Computed values

## Sc2Sb deposited on ZnO(0001)
r2SCAN meta-GGA results
interface energy: -5.26 J/m²

## NiSi2 deposited on Si(001), with segregated Pd
r2SCAN meta-GGA results
interface energy: 0.45 J/m²

## Mo3P on AlSb(001)
r2SCAN meta-GGA results
interface energy: 1.15 J/m²

## CoSi2 deposited on InGaP2(001)
r2SCAN meta-GGA results
interface energy: 1.32 J/m²

## Tm deposited on CdSe(10-10)
r2SCAN meta-GGA results
interface energy: -2.60 J/m²

## HfOs deposited on InGaP2(001)
r2SCAN meta-GGA results
interface energy: 0.59 J/m²

## LaOs2 deposited on 3C-SiC(110)
r2SCAN meta-GGA results
interface energy: 1.40 J/m²

## NbIr on Si(110)
r2SCAN meta-GGA results
interface energy: 0.00 J/m²

## TiIr deposited on β-Ga2O3(010)
r2SCAN meta-GGA results
interface energy: -1.32 J/m²

## MoIr3 deposited on GaN(000-1)
r2SCAN meta-GGA results
interface energy: 1.62 J/m²

## YRh2 deposited on α-Ga2O3(0001)
r2SCAN meta-GGA results
interface energy: -2.45 J/m²

## Pd5In3 on ZnO(000-1)
r2SCAN meta-GGA results
interface energy: 1.26 J/m²

## TaRu on 3C-SiC(110)
r2SCAN meta-GGA results
interface energy: 0.46 J/m²

## PtSi deposited on GaN(10-10)
r2SCAN meta-GGA results
interface energy: 0.96 J/m²

## AuGa2 deposited on In2AsP(001)
r2SCAN meta-GGA results
interface energy: 0.49 J/m²

## Ti2N deposited on ZnO(0001)
r2SCAN meta-GGA results
interface energy: -2.53 J/m²

## TiSi deposited on Si(111), with segregated Mg
r2SCAN meta-GGA results
interface energy: 1.26 J/m²

## NiGa on Si(111)
r2SCAN meta-GGA results
interface energy: 0.43 J/m²

## ScCu2Ga on InAlAs2(001)
r2SCAN meta-GGA results
interface energy: -0.04 J/m²

## LaZn on 3C-SiC(001)
r2SCAN meta-GGA results
interface energy: 1.30 J/m²

## Ti5Si3 deposited on Si(110), with segregated Ge
r2SCAN meta-GGA results
interface energy: 0.70 J/m²

## VNi2Ga on InP(001)
r2SCAN meta-GGA results
interface energy: 0.07 J/m²

## TiAl deposited on InGaAs2(001)
r2SCAN meta-GGA results
interface energy: 0.30 J/m²

## Hf5Si3 deposited on GaN(10-10)
r2SCAN meta-GGA results
interface energy: 0.96 J/m²